{"formula": "RhCo", "sg": "P-6m2", "xc": "GGA-PBE", "total magnetic moment per atom [Bohr magnetons per atom]": 1.22}
{"formula": "MoSeTe", "sg": "P21/m", "case": "two-dimensional crystal, 1 layer", "xc": "PBE+D3(BJ)", "WF [eV]": 4.62}
{"formula": "nickel germanide(11-20) surface", "sg": "R-3m", "case": "5.6 Å film", "xc": "DFT-LDA", "specific surface energy [J/m2]": 1.13}
{"formula": "HfPt3S3Se5", "sg": "Pm", "case": "two-dimensional crystal, 2 layers", "xc": "DFT-LDA", "remark": "doubtful", "CBM depth below vacuum [eV]": 5.17}
{"formula": "La2Rh2Cd(100) surface", "sg": "P4/mbm", "case": "3.8 Å film", "xc": "GGA-PBEsol", "mean nearest-neighbour (NN) spacing [Å]": 2.616, "slab thickness d between the centres of the outermost atoms [Å]": 2.618, "minimum distance between any two atoms [Å]": 2.609}
{"formula": "Ni3Zn2Ga", "sg": "P4/mmm", "case": "(110) surface, 3.9 Å film", "xc": "DFT-LDA", "remark": "doubtful: it includes the strain energy of another functional's geometry", "specific surface energy [J/m2]": 1.91}
{"formula": "PbSnSe3", "case": "two-dimensional crystal", "xc": "rev-vdW-DF2", "remark": "doubtful", "WF [eV]": 5.95}
{"formula": "strontium diazenide(001) surface", "sg": "I4/mmm", "case": "12.6 Å film", "xc": "GGA-PBE", "mean nearest-neighbour (NN) spacing [Å]": 1.657, "slab thickness d between the centres of the outermost atoms [Å]": 10.64, "minimum distance between any two atoms [Å]": 1.255}